First-principles data

ωB97M-V//ωB97X-D3(BJ) gives the gas-phase dissociation EtNH2⁺ → CH3CHNH2⁺ + H (parent molecule: ethylamine) (remark: not checked against measurements) a dissociation energy at 0 K of 0.75 eV.